Calculated properties

formula; symmetry; method; largest on-site spin moment [Bohr magnetons]; lab value
CuO4Se; C2/c; PBEsol+U; 0.659; CuO4Se (Pnma): ordered moment = 0.9 μB (for Cu, 7.2 K)